Simulation summary

formula & case & method & remark & thermodynamically stable charge state with E$_{F}$ at the 4H-SiC valence band maximum [e] & lowest-formation-energy charge state at the 4H-SiC conduction band minimum [e] \\
\hline
carbon dangling bond (C on a top-layer Si site, with three C neighbors) near the interface between SiO$_{2}$ and the polar faces of 4H-SiC (model 4) & at a depth of 1.1 Å in 4H-SiC, measured from interface 1 between its Si face (0001) and SiO$_{2}$ & HSE06 & one site in one model; shallow levels aren't counted & 1 & 0.00 \\